DFT results

B3LYP-D4/C-PCM run on Zn(OH)(H₂O)₂-OIn(OH)₂(H₂O)(aq), starting structure, before any attack on the bond at the dash finished: length of the Zn–O bond to the leaving group = 1.995 Å